Simulation summary

According to r2SCAN, rhodium-site cobalt in RhPd6Ni (space group P4/mmm) (1 out of 4) (remark: doubtful) has a substitution energy E_sub of -0.33 eV.

According to PBEsol, indium-site lead (site 1 of 4) in ordered In0.5Ga0.5P0.75As0.25 (space group Pm) (1 out of 8) (remark: doubtful) has a net spin magnetisation per cell of 0.301 μB and a largest atomic spin magnetic moment of 0.045 μB.

At the MS0 level, palladium-site gold (4-fold site) in Pd2Si (space group P31m) (1 out of 18) (remark: doubtful: it includes the strain energy of another functional's geometry) shows a substitution energy E_sub of 1.04 eV.

According to PBEsol+DMFT, zinc-site aluminum in V7Zn (space group R-3m) (1 out of 4) has a largest long-lived d-shell local moment in the paramagnetic state of 0.343 μB and a highest instantaneous on-site magnetic moment of the d electrons of 1.947 μB.

At the HSE06 level, CdAlSbSe (11-20) (space group R3m) (slab thickness = 15.2 Å) shows a calculated Eg (direct) of 1.698 eV.

At the r2SCAN level, a neutral silver monovacancy in Ag3Te (space group Pm-3m) (32-atom supercell) shows a N(E) within ~0.4 eV of EF of 0.213 states/eV per atom.

At the HSE12s level, ordered Cd0.6Zn0.4S (100) (space group Imm2) (slab thickness = 7.9 Å) shows a calculated bandgap of 3.01 eV.

At the r2SCAN level, Ba2SrRu3O9 (space group R-3m) shows a D_calc of 6.671 g/cm³, a mean nearest-neighbour distance of 2.156 angstrom, an a-axis lattice constant of 5.695 angstrom, a c of 21.52 angstrom, an average distance between Ba and its 12 nearest neighbours of 2.907 angstrom and an average distance between Sr and its 12 nearest neighbours of 2.866 angstrom.

According to PBEsol, Ti2Cu3NiAl2 (space group Pn-3m) has a 589 nm reflectivity of 43.28 %, a refractive index at 589 nm of 3.202, an optical extinction coefficient at a wavelength of 589 nm of 2.219, a refractive index at 193 nm of 1.376 and an optical extinction coefficient at a wavelength of 193 nm of 2.432.

At the vdW-DF3-opt1 level, CsRb2LaF6 (010) (space group C2/m) (slab thickness = 14.0 Å) (remark: doubtful: it includes the strain energy of another functional's geometry) shows a surface energy γ of 0.23 J m⁻².

At the EV93 level, a (11-20) film of TlCdInBr6 (about 10 Å thick, with I for the outermost Br) shows an ionization potential (IP) of 6.27 eV.

At the HSE06 level, Bi2SeO6 (110) (space group Ccce) (slab thickness = 8.0 Å) shows an ionization potential (IP) of 7.49 eV.

At the PBEsol level, the neutral zinc self-interstitial in LaAg4Zn8 (space group C2/m) (26-atom supercell) shows a maximum host-atom displacement Δr_max of 2.685 angstrom.

According to r2SCAN+rVV10, ordered Sn0.875Ge0.125Te (space group Cm) (remark: doubtful: it includes the strain energy of another functional's geometry) has a ΔH_mix relative to SnTe (Pnma) and GeTe (Pnma) of 5.165 meV/atom.

At the r2SCAN+D3(BJ) level, Zr3Se4Te2 (space group C2/m) shows a volume of 27.6 Å^3/atom.

According to r2SCAN, Ti3MoNi2 (110) (space group P4/mmm) (slab thickness = 4.4 Å) has a mean nearest-neighbour distance of 2.404 angstrom, a film thickness (nucleus to nucleus) of 2.219 angstrom and a shortest interatomic distance d_min of 2.341 angstrom.